Q: What does r²SCAN+rVV10 give for the etch step *RuO + *O → RuO2(g) (the Ru is an adatom, and takes O from the terrace) on Ru(0001) with 8.9 O per nm² on its terrace (1.01 nm² cell) (remark: not checked against measurements; a structure isn't fully relaxed; its electronic state is in doubt; the open-shell product is less sure)?
A: The overall barrier including desorption (largest rise from any state to a later one) is 4.27 eV.

Q: What does HSE06-D3(BJ)//r²SCAN+rVV10 give for the ligand transfer F* + BCl3 → Cl* + BFCl2, which hands Cl to a top Al atom (originally bonded to 6 F; already with 2 Cl in place of as many F) on (01-12) surface of α-AlF3 at its hexacoordinate site (cell area 1.92 nm²) (remark: r2SCAN+rVV10 missed its lab check on barriers; a higher saddle may lie on the way; the barrier may be largely the molecule's release from another site; the product has a lower form)?
A: The overall barrier including desorption (largest rise from any state to a later one) is 3.04 eV.

Q: What does r²SCAN+rVV10 on rescaled rev-vdW-DF2 geometries give for inward diffusion of O at the Rh(111) surface (the most weakly bound atom of an adsorbed layer of 5.3 O atoms/nm² (3 per cell), with the others left on the surface, from its most stable site on the surface to that up to 2.15 Å deep) (remark: not checked against measurements; the slab may have a lower magnetic state)?
A: The ZPE-uncorrected overall barrier is 2.32 eV.

Q: What does rev-vdW-DF2//r²SCAN+rVV10 give for the etch step *MoOF + *F → MoOF2(g) (the Mo is an adatom, and takes F from the terrace) on (110) surface of molybdenum carrying 0.9 F per nm² on the terrace (cell area 1.12 nm²) (remark: not checked against measurements; the open-shell product is less sure)?
A: The overall barrier including desorption (largest rise from any state to a later one) is 4.86 eV.

Q: What does HSE06-D3(BJ)//r²SCAN+rVV10 give for the etch step (*O)SiF3 + NH3(g) → *OH + SiF3(NH2)(g) (NH3 breaking the last Si-O back bond; once the site has reacted with 1 HF) on hydroxylated α-quartz SiO2(0001) (9.7 geminal silanols/nm²) (in-plane cell area of 1.44 nm²) (remark: r2SCAN+rVV10 missed its lab check on barriers; a better way to the gas may need less; a higher saddle may lie on the way)?
A: The overall energy barrier (largest increase from any state to a subsequent one, including desorption) is 1.57 eV.

Task: estimate the RPBE//r²SCAN+rVV10 result for the etch step *WOCl + *Cl → WOCl2(g) (the W is an adatom, and takes Cl from the terrace) on W(110) with 3.5 Cl per nm² on its terrace (1.13 nm² cell) (remark: not checked against measurements; the open-shell product is less sure).
Answer: overall barrier including desorption (largest rise from any state to a later one) 4.22 eV

Task: estimate the HSE06-D3(BJ)//r²SCAN+rVV10 with a CCSD(T) cluster correction result for the etch step (*Si)2(*SiCl)Si• + XeF2(g) → (*Si)2(*SiCl)SiF + XeF(g) (the dangling bond taking F from XeF2) on Si(100)-2×1 with the dangling bond of every dimer atom saturated by one Cl (in-plane cell area of 1.18 nm²) (remark: this method missed its lab check on barriers; no saddle was found; semilocal DFT tends to lower or remove radicals' barriers).
Answer: overall energy barrier (largest increase from any state to a subsequent one, including desorption) 0.18 eV

Q: What does rev-vdW-DF2 give for P diffusion into the Al-terminated Al3Ta(110) surface (1.4 P atoms/nm², from its most stable site on the surface to that 2.15 to 5 Å deep) (remark: not checked against measurements; the saddle leads to a state with a displaced host atom)?
A: The ZPE-uncorrected overall barrier is 4.55 eV, the ZPE correction to the activation energy is -0.01 eV and the preexponential factor A at 300 °C is 3.6e+12 s⁻¹.

Task: estimate the rev-vdW-DF2 result for S diffusion into the Al-terminated RuAl(100) surface (1.4 sulfur atoms nm⁻², surface to subsurface (depth ≤ 2.15 Å), most stable site in each region) (remark: not checked against measurements; the saddle leads to a state with a displaced host atom).
Answer: ZPE-uncorrected overall barrier 4.87 eV, ZPE correction to the activation energy 0.02 eV and preexponential factor A at 300 °C 5e+11 s⁻¹

Q: What does RPBE//r²SCAN+rVV10 give for the reaction P(SiH3)3(g) + Cl* → P(SiH3)2* + SiH3Cl(g) (exchange with a surface group; the two bonds swap partners) at a surface Ge atom next to Si on Cl-passivated Si(001)-(2×1) (surface supercell of 2.36 nm²) (remark: not checked against measurements; includes a rearrangement after desorption)?
A: The overall energy barrier including desorption (largest rise from any state to a later one) is 2.56 eV.

Q: What does rev-vdW-DF2//r²SCAN+rVV10 give for the reaction N-SiH2(NEt2)* + H → N-SiH2* + HNEt2 (ligand's removal by a hydrogen atom; following N-H* + SiH2(NEt2)2 → N-SiH2(NEt2)* + HNEt2; the grafted Si is bonded to one NH of the surface) on β-Si3N4(0001) substrate with reactive-site densities of 6.0 NH2/nm² and 6.0 NH/nm² (surface supercell of 1.50 nm²) (remark: not checked against measurements; includes a rearrangement after desorption; the saddle covers only part of the step)?
A: The overall energy barrier including desorption (largest rise from any state to a later one) is 0.23 eV.

Q: What does RPBE//r²SCAN+rVV10 give for the etch step *IrCl2 + *Cl → IrCl3(g) (the Ir is an adatom, and takes Cl from the terrace) on (111) surface of iridium carrying 3.9 Cl per nm² on the terrace (cell area 1.02 nm²) (remark: not checked against measurements; the open-shell product is less sure)?
A: The overall barrier including desorption (largest rise from any state to a later one) is 2.62 eV.

Q: What does ωB97M-V//r²SCAN+rVV10 give for the reaction O-H* + Ti(OiPr)4 → O-Ti(OiPr)3* + iPrOH (first ligand exchange) on m-HfO2(001) surface hydroxylated with 7.6 bridge-bonded OH per nm² (surface supercell of 1.06 nm²) (remark: r2SCAN+rVV10 missed its lab check on barriers; a lower path may exist)?
A: The overall energy barrier including desorption (largest rise from any state to a later one) is 0.71 eV.

Task: estimate the HSE06-D3(BJ)//r²SCAN+rVV10 result for the etch step *Zr + *OH + HCl(g) → *Zr-Cl + H2O(g) (HCl turning OH into H2O) on hydroxylated monoclinic ZrO2(001), with 7.5 bridging OH per nm² (1.07 nm² cell) (remark: not checked against measurements; a better way to the gas may need less; no saddle was found; the barrier from the intact adsorbed state is unknown).
Answer: overall energy barrier (largest increase from any state to a subsequent one, including desorption) 1.07 eV

Task: estimate the RPBE on rescaled rev-vdW-DF2 geometries result for H migration toward the Si-terminated (111) face of CoSi2 from below (most weakly bound atom of a 10.1 atoms/nm² H adlayer (5 per cell), the rest remaining adsorbed, from its most stable site at a depth of 2.58–5.16 Å to its most stable subsurface site within 2.58 Å of the surface) (remark: not checked against measurements; the thin clean slab is slightly more stable with its upper planes slid).
Answer: ZPE-uncorrected overall barrier 0.25 eV

Q: What does r²SCAN+rVV10 give for the etch step *PtCl + *Cl → PtCl2(g) (the Pt is an adatom, and takes Cl from the terrace) on (111) surface of platinum carrying 5.6 Cl per nm² on the terrace (cell area 1.07 nm²) (remark: not checked against measurements; its electronic state is in doubt; the open-shell product is less sure; the saddle may be that of another motion)?
A: The overall barrier including desorption (largest rise from any state to a later one) is 3.26 eV.